First-principles data

Ti2PtSi2 (space group C2/m, monoclinic) by r2SCAN → CIELAB lightness L* 76, CIE a* 1, b* 3, CIELAB chroma C* 3
Mg8Ga2Si (space group C2/m, monoclinic) by r2SCAN → CIELAB lightness L* 88, CIE a* -1, b* -3, CIELAB chroma C* 3
VWRuPt (space group Pmmm, orthorhombic) by r2SCAN → CIELAB lightness L* 83, CIE a* 0.00, b* 2, CIELAB chroma C* 2
TiNiCuIn (space group F-43m, cubic) by r2SCAN → CIELAB lightness L* 72, CIE a* -4, b* 1, CIELAB chroma C* 4
Ti4NbNi5Sn5 (space group R3m) by r2SCAN → CIELAB lightness L* 79, CIE a* -1, b* 4, CIELAB chroma C* 4
B32 LiIn by r2SCAN → CIELAB lightness L* 82, CIE a* 0.00, b* -5, CIELAB chroma C* 5
MgHf2ZrIr4 (space group R-3m, rhombohedral) by r2SCAN → CIELAB lightness L* 69, CIE a* 7, b* 2, CIELAB chroma C* 7
Ba2Zn5Ge3 (space group Ibam, orthorhombic) by r2SCAN → CIELAB lightness L* 77, CIE a* -3, b* -2, CIELAB chroma C* 3
Sr3Ca4Sn3N2 (space group Cmmm, orthorhombic) by r2SCAN → CIELAB lightness L* 67, CIE a* -1, b* 1, CIELAB chroma C* 1
Ti5Ru3 (space group P4/mmm, tetragonal) by r2SCAN → CIELAB lightness L* 81, CIE a* 0.00, b* -1, CIELAB chroma C* 1
Mg2Rh5PdB2 (space group P4/mbm) by r2SCAN → CIELAB lightness L* 82, CIE a* -2, b* 7, CIELAB chroma C* 7
A15 V3Ir by r2SCAN → CIELAB lightness L* 85, CIE a* 1, b* 2, CIELAB chroma C* 2
Sc3Ni2RhSn3 (space group P-62m) by r2SCAN → CIELAB lightness L* 78, CIE a* -3, b* 5, CIELAB chroma C* 6
Mg4PdZn3 (space group P4/mmm, tetragonal) by r2SCAN → CIELAB lightness L* 93, CIE a* 0.00, b* 3, CIELAB chroma C* 3
Ti2NbIn (space group Cmcm, orthorhombic) by r2SCAN → CIELAB lightness L* 78, CIE a* -2, b* 3, CIELAB chroma C* 3
Zr2Co2Al (space group P4/mbm, tetragonal) by r2SCAN → CIELAB lightness L* 80, CIE a* 0.00, b* 0.00, CIELAB chroma C* 0.00
Ti4InBi (space group Cmmm, orthorhombic) by r2SCAN → CIELAB lightness L* 77, CIE a* 1, b* 2, CIELAB chroma C* 3
CaMg5Ni2 (space group Immm, orthorhombic) by r2SCAN → CIELAB lightness L* 85, CIE a* -1, b* -5, CIELAB chroma C* 5
Hf2FeRu (space group P4/mmm, tetragonal) by r2SCAN → CIELAB lightness L* 75, CIE a* 0.00, b* -1, CIELAB chroma C* 1
HfCoIn5 (space group P4/mmm, tetragonal) by r2SCAN → CIELAB lightness L* 79, CIE a* -4, b* -2, CIELAB chroma C* 4
Au4Ga4Sn3 (space group Immm) by r2SCAN → CIELAB lightness L* 91, CIE a* 1, b* 0.00, CIELAB chroma C* 1
In3Te (space group Pmmn, orthorhombic) by r2SCAN+rVV10 → CIELAB lightness L* 87, CIE a* -1, b* -1, CIELAB chroma C* 2
ScCu4Zn8 (space group I4/mmm) by r2SCAN → CIELAB lightness L* 82, CIE a* 8, b* 10, CIELAB chroma C* 13
Y2IrGe2 (space group C2/m, monoclinic) by r2SCAN → CIELAB lightness L* 72, CIE a* 1, b* 1, CIELAB chroma C* 1
LaGeSi (space group Immm, orthorhombic) by r2SCAN → CIELAB lightness L* 77, CIE a* 2, b* 0.00, CIELAB chroma C* 2
Ce6Mg23Sb (space group Fm-3m) by r2SCAN → CIELAB lightness L* 81, CIE a* 0.00, b* 0.00, CIELAB chroma C* 0.00
Y4SnSbTe2 (space group P2/m, monoclinic) by r2SCAN+rVV10 → CIELAB lightness L* 66, CIE a* -1, b* 2, CIELAB chroma C* 3
YInBi2 (space group P4/mmm, tetragonal) by r2SCAN+rVV10 → CIELAB lightness L* 84, CIE a* 1, b* 5, CIELAB chroma C* 5
SrMgZn10 (space group Pmmm) by r2SCAN → CIELAB lightness L* 86, CIE a* -1, b* -3, CIELAB chroma C* 3
InGa (space group Pmmm, orthorhombic) by r2SCAN → CIELAB lightness L* 96, CIE a* 0.00, b* 0.00, CIELAB chroma C* 0.00
Mg3NiAg2In3 (space group P-62m, hexagonal) by r2SCAN → CIELAB lightness L* 87, CIE a* -2, b* -3, CIELAB chroma C* 4
Pd6Ag5Au (space group C2/m, monoclinic) by r2SCAN → CIELAB lightness L* 80, CIE a* 0.00, b* 2, CIELAB chroma C* 2